DFT results

Within rev-vdW-DF2//r2SCAN+rVV10, the reaction Hf(OtBu)4 → Hf(OtBu)3* + OtBu* (opening one of the surface's Si-N bonds; Hf(OtBu)4 = tetrakis(tert-butoxo)hafnium) on amorphous Si<sub>3</sub>N<sub>4</sub> slab terminated by F (4.3 per nm²) and NH (4.3 per nm²) (surface cell area 1.16 nm²) (remark: not checked against measurements; its edge-sharing tetrahedra may be unusually reactive; one patch of a glass that a learned potential made; the slab has a lower form) is found to have an energy of the adsorbed products relative to the separated reactants of -0.73 eV. The reaction Si-H* + PH2(tBu) → Si-PH(tBu)* + H2 (PH2(tBu) = (tert-butyl)phosphine) on Si0.5Ge0.5(100)-(2×1), with one H on each dimer atom (1.22 nm² cell) was studied in rev-vdW-DF2//r2SCAN+rVV10 (remark: not checked against measurements; one random arrangement of the alloy), where its overall energy change of reaction from isolated reactants to isolated products equals -0.41 eV. Within rev-vdW-DF2//r2SCAN+rVV10, the reaction Mo(CO)3(cht·H)* + H2 → MoH(CO)3* + cht·H2 on methylated amorphous SiO2 (a model of SiOCH), with 2.8 Si-CH3 and 1.4 OH per nm², carrying the product of O-H* + Mo(cht)(CO)3 → O-Mo(CO)3(cht·H)* (surface cell area 1.45 nm²) (remark: not checked against measurements; one patch of a glass that a learned potential made; the precursor's own reaction is doubtful; the slab may have a lower form) is found to have an energy of the adsorbed products relative to the separated reactants of -0.19 eV, an overall energy change of reaction from isolated reactants to isolated products of 0.79 eV, a ΔE<sub>r</sub> for non-interacting reactants going to non-interacting products, with the surface annealed of 0.56 eV and a desorption energy E<sub>des</sub> of the gas-phase product of 0.98 eV. The reaction C4H12NSi* → CH3* + C3H9NSi* at a full inhibitor layer of bis(dimethylamino)dimethylsilane (bound by SiMe2(NMe2)2 → SiC4H12N* + C2H6N*; 1.1 per nm²) on clean TiN (100) facet (surface cell area 1.78 nm²) was studied in rev-vdW-DF2//r2SCAN+rVV10 (remark: r2SCAN+rVV10 missed its lab check on layers' densities and losses; the products may lie far above their lowest places), where its ΔE<sub>r</sub> (products adsorbed on the surface) equals 1.49 eV. Within optB88-vdW//r2SCAN+rVV10, the reaction HfCp(NMe2)3 → Hf(C5H5)(NMe2)2* + NMe2* (with further changes of bonds; HfCp(NMe2)3 = (cyclopentadienyl)tris(dimethylamido)hafnium) on amorphous InGaZnO4 with 6.9 OH per nm² (1.16 nm² cell) (remark: not checked against measurements; one patch of a glass that a learned potential made; other bonds change too; the slab has a lower form) is found to have an energy of the adsorbed products relative to the separated reactants of -1.66 eV. The reaction Ru(acac)2(CO)2 → C12H13O6Ru* + H* (by C-H scission; Ru(acac)2(CO)2 = bis(acetylacetonato)dicarbonylruthenium) on Mo (110), bare (surface cell area 1.54 nm²) was studied in rev-vdW-DF2//r2SCAN+rVV10 (remark: not checked against measurements), where its ΔE, separated reactants → adsorbed products, annealed surface equals -5.95 eV. Within HSE06-D3(BJ)//r2SCAN+rVV10, the reaction O-H* + Hf(NMe2)4 → O-Hf(NMe2)3* + HNMe2 (Hf(NMe2)4 = tetrakis(dimethylamido)hafnium) at a full inhibitor layer of benzotriazole (bound by benzotriazole + OH* → C6H4N3* + H2O; 4.2 per nm²) on amorphous HfO<sub>2</sub> surface with an OH density of 6.7 nm⁻² (surface cell area 1.19 nm²) (remark: not checked against measurements; a surface atom is drawn up, over an unknown barrier; one patch of a glass that a learned potential made) is found to have an energy of the adsorbed products relative to the separated reactants of 1.48 eV and an overall energy change of reaction from isolated reactants to isolated products of 1.44 eV. The reaction Ru(acac)3 → Ru(acac)2* + acac* (Ru(acac)3 = tris(acetylacetonato)ruthenium) on bare Cu(111) (1.48 nm² cell) was studied in r2SCAN+rVV10 (remark: not checked against measurements), where its energy of the adsorbed products relative to the separated reactants equals -1.62 eV. Within RPBE//r2SCAN+rVV10, the reaction C6H5* + H2 → C6H6 + H* at a full inhibitor layer of C6H6 (bound by C6H6 → C6H5* + ½ H2; 2.7 per nm²) on W (110), bare (surface cell area 1.48 nm²) (remark: r2SCAN+rVV10 missed its lab check on layers' densities and losses) is found to have an energy of the adsorbed products relative to the separated reactants of -0.73 eV, an overall energy change of reaction from isolated reactants to isolated products of -0.47 eV and a desorption energy E<sub>des</sub> of the gas-phase product of 0.27 eV. Within HSE06-D3(BJ)//r2SCAN+rVV10, the reaction Ru(CO)3(dmbd·H)* + H2 → Ru(CO)2(dmbd·H)(H2)* + CO on amorphous WO3 with 4.1 OH per nm² (a model of tungsten's native oxide), carrying the product of O-H* + Ru(dmbd)(CO)3 → O-Ru(CO)3(dmbd·H)* (surface cell area 1.46 nm²) (remark: not checked against measurements; one patch of a glass that a learned potential made) is found to have an energy of the adsorbed products relative to the separated reactants of 0.67 eV, an overall energy change of reaction from isolated reactants to isolated products of 0.91 eV and a desorption energy E<sub>des</sub> of the gas-phase product of 0.23 eV. The reaction C5H13O2Si* + H2 → C5H14O2Si + H* at a full inhibitor layer of trimethoxy(propyl)silane (bound by Si(nPr)(OMe)3 → SiC5H13O2* + CH3O*; 1.3 per nm²) on clean C54-TiSi<sub>2</sub>(001) (surface cell area 1.57 nm²) was studied in RPBE//r2SCAN+rVV10 (remark: r2SCAN+rVV10 missed its lab check on layers' densities and losses; the slab has a lower form), where its energy of the adsorbed products relative to the separated reactants equals 0.22 eV, its overall energy change of reaction from isolated reactants to isolated products equals 0.09 eV and its desorption energy E<sub>des</sub> of the gas-phase product equals -0.13 eV. Within rev-vdW-DF2//r2SCAN+rVV10, the reaction Ru(C6H6)(chd·H)* + H2 → Ru(chd·H)(H2)* + C6H6 on amorphous MoO3 with 4.1 OH per nm² (a model of molybdenum's native oxide), carrying the product of O-H* + Ru(C6H6)(chd) → O-Ru(C6H6)(chd·H)* (surface cell area 1.46 nm²) (remark: not checked against measurements; one patch of a glass that a learned potential made; the precursor's own reaction is doubtful) is found to have an overall energy change of reaction from isolated reactants to isolated products of 0.82 eV. Within optB88-vdW//r2SCAN+rVV10, the reaction Ru(dmbd)(CO)3 → Ru(dmbd)(CO)2* + CO (Ru(dmbd)(CO)3 = tricarbonyl(2,3-dimethylbutadiene)ruthenium) on H-terminated 4H-SiC(0001) (one H per surface Si atom) (surface cell area 0.98 nm²) (remark: not checked against measurements; on the hexagonally stacked one of this polytype's two terraces) is found to have an energy of the adsorbed products relative to the separated reactants of 0.80 eV, an overall energy change of reaction from isolated reactants to isolated products of 0.99 eV and a desorption energy E<sub>des</sub> of the gas-phase product of 0.19 eV. Within rev-vdW-DF2//r2SCAN+rVV10, the reaction Ru(acac)2(CO)2 → C12H13O6Ru* + H* (by C-H scission; Ru(acac)2(CO)2 = bis(acetylacetonato)dicarbonylruthenium) on Co (0001), bare (surface cell area 1.47 nm²) (remark: not checked against measurements) is found to have a ΔE, separated reactants → adsorbed products, annealed surface of -1.98 eV. Within rev-vdW-DF2//r2SCAN+rVV10, the reaction MoOCl4 → MoOCl3* + Cl* on bare Ru(0001) (1.01 nm² cell) (remark: not checked against measurements) is found to have an energy of the adsorbed products relative to the separated reactants of -4.95 eV. Within r2SCAN+rVV10, the reaction Ru(tmm)(CO)3 → Ru(tmm)(CO)2* + CO* (Ru(tmm)(CO)3 = tricarbonyl(trimethylenemethane)ruthenium) at a full inhibitor layer of 3-hexyne (bound by hexyne → C6H9* + ½ H2; 3.0 per nm²), less one molecule per cell, on Pt (111), bare (surface cell area 1.67 nm²) (remark: not checked against measurements) is found to have an energy of the adsorbed products relative to the separated reactants of -1.65 eV. The reaction O-H* + HfCl4 → O-HfCl3* + HCl on GaN(0001) with 3/4 ML OH and 1/4 ML H<sub>2</sub>O on the top-layer Ga atoms (surface cell area 1.05 nm²) was studied in r2SCAN+rVV10 (remark: not checked against measurements; other bonds change too; the polar slab has an unscreened field; the slab has a lower form), where its energy of the adsorbed products relative to the separated reactants equals -2.06 eV, its overall energy change of reaction from isolated reactants to isolated products equals -1.71 eV and its desorption energy E<sub>des</sub> of the gas-phase product equals 0.34 eV. Within rev-vdW-DF2//r2SCAN+rVV10, the reaction MoCl5 → MoCl4* + Cl* on clean CoSi<sub>2</sub>(111) whose top three atomic planes are Si, Co and Si, in that order (surface cell area 1.10 nm²) (remark: not checked against measurements) is found to have an energy of the adsorbed products relative to the separated reactants of -2.64 eV. Within optB88-vdW//r2SCAN+rVV10, the reaction Ru(acac)2(CO)2 → RuC12H14O6* (in which its C bonds to the surface's O; Ru(acac)2(CO)2 = bis(acetylacetonato)dicarbonylruthenium) on hydroxylated m-ZrO<sub>2</sub>(-111) slab carrying 4.5 bridging OH per nm² (surface cell area 1.33 nm²) (remark: not checked against measurements) is found to have an energy of the adsorbed products relative to the separated reactants of -1.37 eV. The reaction MoO2Br* + H2 → MoHO2* + HBr on AlN(0001) with 0.75 ML NH<sub>2</sub> and 0.25 ML NH<sub>3</sub> on the surface Al atoms, after the reaction N-H* + MoO<sub>2</sub>Br<sub>2</sub> → N-MoO<sub>2</sub>Br* + HBr (surface cell area 1.00 nm²) was studied in r2SCAN+rVV10 (remark: not checked against measurements; the polar slab has an unscreened field; the precursor's own reaction is doubtful), where its overall energy change of reaction from isolated reactants to isolated products equals 1.53 eV. The reaction Si-H* + MoCl5 → Si-Cl* + MoHCl4 at a full inhibitor layer of butanethiol (bound by BuSH + NH2* → C4H9S* + NH3; 3.4 per nm²), less one molecule per cell, on NH<sub>2</sub>/H-terminated Si(100)-(2×1) (one of each per dimer, all NH<sub>2</sub> on the same side of the dimer row) (surface cell area 1.18 nm²) was studied in optB88-vdW//r2SCAN+rVV10 (remark: not checked against measurements), where its energy of the adsorbed products relative to the separated reactants equals -1.05 eV and its overall energy change of reaction from isolated reactants to isolated products equals -0.13 eV.